{"compound": "monolayer WSe2", "system": "recoil ejection of Se from the surface, 6.259 eV Se recoil perpendicular to and away from the surface, outermost site, 3 Se–W surface bonds, cell area 1.51 nm², 0 K, one run", "method": "r2SCAN molecular dynamics", "restoring force on Se at 14.93 fs [eV/Å]": 3.90, "restoring force on Se at 32.44 fs [eV/Å]": 3.55, "restoring force on Se at 52.03 fs [eV/Å]": 2.79, "restoring force on Se at 86.06 fs [eV/Å]": 0.50, "restoring force on Se at 128.06 fs [eV/Å]": 0.30, "restoring force on Se at 176.06 fs [eV/Å]": 0.19}